DFT results

With DFT-PBE, we obtain for the (111) surface of FeSi2 (Fm-3m) (12.4 Å film) an average nearest-neighbour interatomic distance of 2.298 angstrom, a slab thickness between the outermost nuclei of 10.50 angstrom and a shortest nearest-neighbor distance of 2.283 angstrom.